Calculated properties

[a mean-field microkinetic model on rev-vdW-DF2 (worse than guessing on published processes)] Rh thermal ALD on Rh(111) (precursor: RhCp(1,3-butadiene), first reactant: O3, second reactant: H2), doses: 10 Pa for 2 s then 100 Pa for 10 s then 100 Pa for 10 s, with 5 s purges (remark: this model missed its lab check; the precursor already loosens a ligand as it lands; the model has no sink for the precursor's carbon, so any that stays limits growth; self-limited growth; not yet steady): net growth per cycle (GPC) of Rh at 100 °C = 0.33 atoms/nm²